DFT results

Task: estimate the r2SCAN meta-GGA result for Mg2CdZnO4 in P-4m2, no. 115 (ε_[001] = +0.5%, uniaxial) (remark: without LO-TO splitting).
Answer: maximum zone-center phonon frequency (no LO-TO splitting) 630 cm^-1